Relaxed structures from a DFT study of the reaction Al(CH3)2Cl* → Al(CH3)2* + Cl* on Al/Co-terminated CoAl(110) precovered with 6.6 CH3 per nm²

They can include metastable forms and reference structures, such as a clean host or a free molecule. Learned potentials proposed many of the starting structures, and made any amorphous part.

A slab (Al32C6Co32H18), relaxed in rev-vdW-DF2 with the first 32 atoms held:
88
Lattice="9.8332 0 0 -3.2777 9.2708 0 0 0 25" pbc="T T F"
Al 0 0 6
Co 2.458 0 6
Al 4.917 0 6
Co 7.375 0 6
Co -0.819 2.318 6
Al 1.639 2.318 6
Co 4.097 2.318 6
Al 6.555 2.318 6
Al -1.639 4.635 6
Co 0.819 4.635 6
Al 3.278 4.635 6
Co 5.736 4.635 6
Co -2.458 6.953 6
Al 0 6.953 6
Co 2.458 6.953 6
Al 4.917 6.953 6
Co 0.819 1.159 8.007
Al 3.278 1.159 8.007
Co 5.736 1.159 8.007
Al 8.194 1.159 8.007
Al 0 3.477 8.007
Co 2.458 3.477 8.007
Al 4.917 3.477 8.007
Co 7.375 3.477 8.007
Co -0.819 5.794 8.007
Al 1.639 5.794 8.007
Co 4.097 5.794 8.007
Al 6.555 5.794 8.007
Al -1.639 8.112 8.007
Co 0.819 8.112 8.007
Al 3.278 8.112 8.007
Co 5.736 8.112 8.007
Co 7.361 0.005 9.999
Co -0.809 2.319 9.992
Al 1.643 2.322 10.001
Co 4.1 2.317 9.99
Al 6.559 2.329 10.036
Co 0.799 4.649 10.002
Al 3.268 4.618 10.026
Co 5.746 4.621 9.995
Al 8.184 4.652 10.03
Co 2.462 6.943 9.995
Al 0.001 6.964 10.026
Al 4.908 6.954 10.022
Co 7.353 6.976 9.989
Co -0.803 9.262 10.011
Al 1.647 9.27 10.035
Al 9.829 0.006 10.052
Co 4.093 5.764 11.928
Co 0.855 1.248 11.99
Al 3.328 1.155 12.036
Co 5.757 1.214 12.024
Al 8.215 1.169 12.018
Co 2.37 3.412 12.019
Al -0.086 3.53 12.038
Co 7.381 3.52 12.012
Al 6.544 5.819 12.033
Co -0.831 5.879 12
Co 0.833 8.115 11.999
Al 4.88 3.473 12.084
Al 1.649 5.771 12.063
Al -1.685 8.128 12.056
Al 3.232 8.108 12.066
Co 5.654 8.096 12.072
C 2.026 2.042 13.633
H 1.034 1.48 13.8
C 8.275 3.21 13.873
C -1.313 6.456 13.916
C 1.653 7.712 13.867
C 5.489 1.625 14.006
C 5.518 7.992 14.11
H 2.763 1.473 14.233
H 1.894 3 14.172
H -0.6 3.643 14.238
H 8.258 2.189 14.294
H 7.596 6.036 14.347
H 1.636 6.68 14.27
H -1.269 7.497 14.296
H 2.6 8.136 14.264
H 6.428 1.252 14.448
H 5.38 2.659 14.385
H 7.5 3.796 14.391
H -0.46 5.948 14.395
H 0.858 8.274 14.385
H 4.676 1.043 14.463
H 5.232 7.001 14.5
H 4.779 8.709 14.509
H 6.485 8.266 14.558
